Ca1 Cd3 Zn1 in #107 | LAK | electronic density of states near the Fermi level (within about 0.2 eV) 0.447 states/eV per atom
Al2 Mo1 Zn1 in #119 | PBEsol+SOC | electronic density of states near the Fermi level (within about 0.2 eV) 0.137 states/eV per atom
Cu1 N1 Sr6 in #12 | DFT-PBEsol | electronic density of states near the Fermi level (within about 0.2 eV) 0.768 states/eV per atom | VRH shear modulus G 10.99 GPa | VRH Young's modulus 27.70 GPa | Voigt-Reuss-Hill Poisson ratio ν_VRH 0.260 | longitudinal wave velocity of the polycrystalline aggregate 3.178 km/s | transverse acoustic velocity vT in polycrystalline form 1.811 km/s
MgCu5 in P6/mmm | DFT-r2SCAN | electronic density of states near the Fermi level (within about 0.2 eV) 0.318 states/eV per atom | polarization-averaged intraband plasma energy 6.929 eV | bare in-plane plasma frequency ωp,ab 6.367 eV | Drude plasma energy ħω_p along the c axis 7.934 eV | directionally averaged resistivity–mean free path product 9.364 10⁻¹⁶ Ω m² | product of resistivity and electron mean free path in the ab plane 10.31 10⁻¹⁶ Ω m²
Au1 Mg2 Ni1 in #225, at the lattice parameters of Mg2NiCu | DFT-r2SCAN | electronic density of states near the Fermi level (within about 0.2 eV) 0.385 states/eV per atom | average band velocity magnitude at EF 8.759 10⁵ m/s | largest local spin magnetic moment μ_spin 0.000 μB
Ge1 Ni1 Sn1 in #216 | DFT-PBEsol | electronic density of states near the Fermi level (within about 0.2 eV) 0.381 states/eV per atom | average band velocity magnitude at EF 8.071 10⁵ m/s | VRH shear modulus G 29.68 GPa | VRH Young's modulus 81.54 GPa | elastic stiffness coefficient c11 161.5 GPa | elastic stiffness coefficient c12 80.39 GPa
Ge1 Nb1 Si1 Ti1 in #25 | r2SCAN-L | electronic density of states near the Fermi level (within about 0.2 eV) 0.613 states/eV per atom | average band velocity magnitude at EF 4.459 10⁵ m/s
Sc2 Zn6 Zr1 in #191 | DFT-r2SCAN | electronic density of states near the Fermi level (within about 0.2 eV) 0.701 states/eV per atom
C2 O1 Zr6 in #162 | DFT-r2SCAN | electronic density of states near the Fermi level (within about 0.2 eV) 0.878 states/eV per atom
Al4 La1 W2 in #139 | TPSS | electronic density of states near the Fermi level (within about 0.2 eV) 0.521 states/eV per atom
Ge1 Pd5 in #12 | DFT-PBEsol | electronic density of states near the Fermi level (within about 0.2 eV) 0.615 states/eV per atom
Mo1 S2 Se2 V1 in #156, at p = 1 GPa | rVV10 | electronic density of states near the Fermi level (within about 0.2 eV) 0.281 states/eV per atom | degree of spin polarisation around EF -55.15 % | largest local spin magnetic moment μ_spin 0.772 μB